Computed values

molybdenum grain-boundary diffusion along the CSL Σ5 (310)[001] symmetric tilt boundary in face-centred cubic rhodium; RPBE (remark: the same calculation in r2SCAN missed its lab check); energy penalty for substitutional occupancy by Mo relative to its most stable state there: 0.00 eV; relative energy of the Mo interstitial or interstitialcy, referenced to the most stable Mo state there: 1.07 eV